First-principles data

r²SCAN run on BiNb3(PO4)6 (R3) finished: electrons per atom (filled shells, P 3p) = 1.0, band centre from the valence band top (filled shells, P 3p) = -5.60 eV, electrons per atom (filled shells, O 2p) = 5.0, band centre from the valence band top (filled shells, O 2p) = -3.39 eV
r2SCAN+U run on Sr2MnNbO6 (I4/mmm) finished: electron density of states mass = 2.2 m_e, effective density of conduction states at 300 K = 8.2e+19 per cm³, distance to the next conduction band of its spin = 0.82 eV, hole mass = 0.72 m_e, hole density of states mass = 1.6 m_e, effective density of valence states at 300 K = 5.3e+19 per cm³
r²SCAN run on CaSc2Cu4Si4 (Immm) finished: resistivity times mean free path along worst axis = 60.4 ×10⁻¹⁶ Ω m²
r2SCAN+rVV10 run on MgHg2Cd2Te5 (I-4m2) finished: shear modulus = 13.4 GPa, Young's modulus = 36.2 GPa, Poisson ratio = 0.36, density = 6.22 g/cm³, hydrostatic bulk modulus = 42.0 GPa, universal anisotropy index = 1.1
r²SCAN run on SmPt2Si2 (P4/nmm) finished: states at the Fermi level = 0.45 per eV per atom
r2SCAN+rVV10 run on Y2PtSe (R3m) finished: volume = 24.6 Å³/atom
r²SCAN run on TiV4Si3 (I4/mcm) finished: magnetic moment = 0.00 μB/atom
r2SCAN+SOC run on Cs3VBr7 (P4/mbm) finished: orbital moments (spins along c, V) = -0.024 μB, orbital moments (spins along a, V) = -0.030 μB